DFT results

[TASK] tetragonal CCo₂RuSc [#123], +1% biaxial strain parallel to (001): computed band gap = 0.0 eV